DFT results

DFT-r2SCAN gives Cd8 Hg3 S2 Se10 Zn1 (P1) an energy of formation of -0.64 eV/atom.